First-principles data

GGA-PBEsol predicts that Ag4BrCl3 [Amm2] has a mean Br–neighbor distance (4 nearest neighbors) of 2.653 Å.